Calculated properties

r²SCAN+rVV10 run on trigonal CdICl [P3m1] finished: volume per atom = 30.1 Å³ per atom
r²SCAN run on trigonal sodium hexafluoroantimonate(V) [P312] finished: electronic contribution to the dielectric constant = 1.90, frequency of the lowest-lying optic mode at the zone centre = 80 cm^-1, top of the phonon spectrum at Γ with the LO–TO correction applied = 695 cm^-1, mean polar phonon frequency = 184 cm^-1
r²SCAN+rVV10 run on trigonal Cs2LiScI6 [P-3m1] finished: ρ_calc = 4.51 g cm⁻³, ΔE vs. competing phases = -13 meV atom⁻¹, energy of cohesion = 3.22 eV/atom
HSE06+D3 run on rhombohedral YSbBr3Cl3 [R3] finished: theoretical bandgap energy = 4.26 eV
r²SCAN run on tetragonal SrLaNi4P4 [P4/nmm] finished: volume per atom = 16.4 Å³ per atom
r²SCAN run on orthorhombic LiBe2BS4 [Pmn2_1] finished: ρ_calc = 2.32 g cm⁻³, ΔE vs. competing phases = 23 meV atom⁻¹, energy of cohesion = 4.45 eV/atom
r²SCAN run on trigonal AcPaPt2P2 [P-3m1] finished: volume per atom = 21.0 Å³ per atom
r²SCAN run on monoclinic Pr4O5Se [Pm] (remark: 4f moments left out) finished: magnetization M = 0.00 Bohr magnetons per atom
vdW-DF3-opt2 run on Na2CuAlP2 [Ibam] finished: magnetization M = 0.00 Bohr magnetons per atom
r²SCAN run on orthorhombic Cs2Ni3Se4 [Fmmm] finished: ρ_calc = 5.14 g cm⁻³, ΔE vs. competing phases = -61 meV atom⁻¹, energy of cohesion = 3.61 eV/atom
HSE06 run on triclinic Hg2Mo2O7 [P-1] finished: theoretical bandgap energy = 3.25 eV
HSE06 run on marcasite-type RuP2 [Pnnm] finished: theoretical bandgap energy = 1.06 eV; vs experiment: optical gap = 0.8 eV (single crystal, 298 K, contains 0.85 wt% Sn from flux, optical absorption edge)